Simulation summary

- thermal TiI4–SiH3N(CH3)2 ALD cycle for TiSi2 on the Si/Ti-terminated (131) face of C54-TiSi2 (a < b < c), doses: 10 Pa for 2 s then 100 Pa for 10 s, with 5 s purges: a mean-field microkinetic model on rev-vdW-DF2 (worse than guessing on published processes) (remark: this model missed its lab check; saturation is unsure, as dense layers rebuild the surface; no growth of TiSi2, with solid C favoured; that may be false, as this functional puts deposition too far uphill) net Si atom uptake per ALD cycle at 200 °C 0.00 atoms/nm², net Ti atom uptake per ALD cycle at 200 °C 0.00 atoms/nm², net Si atom uptake per ALD cycle at 300 °C 0.00 atoms/nm², net Ti atom uptake per ALD cycle at 300 °C 0.00 atoms/nm², net Si atom uptake per ALD cycle at 400 °C 0.00 atoms/nm², net Ti atom uptake per ALD cycle at 400 °C 0.00 atoms/nm²
- plasma-free ALD of ZrSi2 on the Si-terminated (021) face of ZrSi2 (axes ordered c < a < b) with sequential ZrI4, SiH4 and H2 pulses, doses: 10 Pa for 2 s then 100 Pa for 10 s then 100 Pa for 10 s, with 5 s purges: a mean-field microkinetic model on optB88-vdW//rev-vdW-DF2 (worse than guessing on published processes) (remark: this model missed its lab check; some by-products' volatility is assumed; self-limited growth) net Si atom uptake per ALD cycle at 300 °C 0.34 atoms/nm², net Zr atom uptake per ALD cycle at 300 °C 0.17 atoms/nm², net Si atom uptake per ALD cycle at 400 °C 2.1 atoms/nm², net Zr atom uptake per ALD cycle at 400 °C 1.1 atoms/nm²
- thermal ALD of TiSi on Si-terminated TiSi(210) (axes b < c < a) from Ti(N(CH3)2)3Cp, then SiH2Cl2, doses: 10 Pa for 2 s then 100 Pa for 10 s, with 5 s purges: a mean-field microkinetic model on rev-vdW-DF2 (worse than guessing on published processes) (remark: this model missed its lab check; the model has no sink for the precursor's carbon, so any that stays limits growth; some by-products' volatility is assumed; no growth of TiSi, with solid SiC favoured; that may be false, as this functional puts deposition too far uphill) net Si atom uptake per ALD cycle at 400 °C 0.0090 atoms/nm², net Ti atom uptake per ALD cycle at 400 °C 0.00 atoms/nm²
- thermal atomic layer deposition of Ti5Si3 from TiI4 followed by SiH2I2 on the mixed Si/Ti-terminated Ti5Si3(0001) surface, doses: 10 Pa for 2 s then 100 Pa for 10 s, with 5 s purges: a mean-field microkinetic model on RPBE//rev-vdW-DF2 (worse than guessing on published processes) (remark: this model missed its lab check; no growth of Ti5Si3; that may be false, as this functional puts deposition too far uphill) net Si atom uptake per ALD cycle at 100 °C 0.00 atoms/nm², net Ti atom uptake per ALD cycle at 100 °C 0.00 atoms/nm²